* TiMo2SnSe8 in C2/m, -2% uniaxial strain along [001]: PET-MAD-S 1.6 (machine-learned potential) volume 23.3 Å³/atom
* cuprite Cu2O: DFT-PBE theoretical energy gap 0.58 eV; vs expt.: band gap 2.1 eV (cuprite)